| formula | symmetry | theory | result |
|---|---|---|---|
| Ba1 H4 Mg1 | #63 | GW (G0W0@r²SCAN) | calculated direct band gap 4.68 eV; quasiparticle weight at the valence band maximum 0.78; Z factor at the conduction band edge 0.82; calculated electronic band gap E_g with SOC included 4.35 eV; calculated smallest direct gap including spin–orbit coupling (SOC) 4.69 eV |
| C30H25BBr3N6Tl | #146 | r²SCAN+rVV10 | calculated direct band gap 3.61 eV; calculated electronic band gap E_g with SOC included 3.52 eV |
| Ba2 O28 S8 Si1 | #14 | HSE | calculated direct band gap 7.14 eV; calculated electronic band gap E_g with SOC included 7.14 eV |
| C32H20N4 | #2 | HSE | calculated direct band gap 2.47 eV; calculated electronic band gap E_g with SOC included 2.30 eV |